Calculated properties

Task: estimate the the study of a defect (r2SCAN+rVV10, against HSE06's band edges, with one trapped carrier's self-interaction removed) result for a H interstitial in I$_{6}$SrTh (space group P-31c).
Answer: E$_{form}$ (mid-gap Fermi level, growth conditions favoring the defect) 2.00 eV

Task: estimate the DFT (r2SCAN) result for GeO$_{4}$Zr (space group I4$_{1}$/a).
Answer: high-frequency dielectric constant ε$_{∞}$ (r2SCAN) 4.53

Task: estimate the HSE06+D3 result for BiO(IO3) (space group Pca21).
Answer: calculated bandgap 3.68 eV
Experiment gives it an optical gap of 3.2 eV (powder, indirect, hydrothermal 24 h, 30 nm crystallites, diffuse reflectance Tauc plot).

Q: What does HSE06+D3 give for K2Ca(CO3)2 (space group R-3m)?
A: The calculated bandgap is 6.41 eV.

Task: estimate the DFT (r2SCAN) result for the (211) surface of RhH (space group Fm-3m).
Answer: surface energy per unit area 1.42 J m-2

Q: What does r2SCAN give for a 2:1 mixed CH$_{3}$/SiH$_{3}$ monolayer on +0.5% strained Ge(111)?
A: The IE is 3.96 eV.

Task: estimate the DFT (r2SCAN) result for perovskite CaCsH$_{3}$.
Answer: heat of formation -0.51 eV/atom

Q: What does r2SCAN give for a diamond (C) crystal grown at a temperature of 1700 °C with 10^19.7 boron atoms per cubic centimeter?
A: The log10 of the p-type carrier density in 1/cm³ is 18.85, the log₁₀ of the solute saturation concentration in cm⁻³ is 20.28 and the supersaturation Δμ is -0.534 eV.

Q: What does r2SCAN+rVV10 give for KSi$_{5}$Yb$_{3}$ (space group Cmcm) (remark: the magnetic order is undecided)?
A: The magnetic moment is 0.00 μB per atom.

Task: estimate the r2SCAN+rVV10 result for TlLuO2Cl2 (space group P21/m).
Answer: mean atomic volume 20.7 Å³/atom

Q: What does DFT (r2SCAN) give for Ca3Ni8Ag (space group Cm)?
A: The calculated density is 6.47 g/cm³, the energy above the convex hull of competing phases is 50 meV/atom, the E$_{coh}$ per atom is 3.94 eV/atom and the density of states at the Fermi level is 0.73 per eV per atom.

Q: What does hybrid DFT (HSE06) give for CO$_{5}$Y$_{2}$ (space group Cm)?
A: The calculated bandgap is 6.07 eV.